Calculated properties

Compound	Case	Functional	Remark	Result
La2O3(0001) (hexagonal phase, clean surface)	O atom (in ClMoO2; bonded to Mo, and to La of the surface; one of 2 alike) of the adsorbed product of the step MoO2Cl2 → MoO2Cl* + Cl*, surface coverage 0.83 nm⁻²	r²SCAN on r²SCAN+rVV10 geometries	the product may have lower forms	ground-state Bader charge of O -1.00 e; range (max − min) of O 1s shifts over like atoms in the initial-state approximation 0.11 eV
am-Al2O3 with a surface OH concentration of 7.2 per nm²	surface O atom (bonded to H and 2 Al; donating an H bond to O; 2.5 Å below the adsorbate-free surface's top heavy atom) beside reacted SiCl2 (turned into Cl2HOSi (with OH from the slab, on Al)), surface coverage 0.90 nm⁻²	r²SCAN on r²SCAN+rVV10 geometries	one small patch, and a learned potential made the glass; the surface is metastable, as it has a lower form; other products may be lower	ground-state Bader charge of O -1.56 e; q_Bader(O) with the core hole (hole charge included) -0.91 e